Within r2SCAN on HSE06 geometries, an yttrium dopant on a hafnium site (Y_Hf) in ferroelectric orthorhombic hafnium(IV) oxide (0 charge state, S = 1/2, symmetry close to C1) (remark: a lower, rearranged state exists; the defect's images may have set the spin's place; the electron may be partly the host's own) is found to have a net spin on all the Hf atoms of -0.04 electrons, a net spin on all the O atoms of 1.04 electrons and a net spin on all the Y atoms of 0.00 electrons.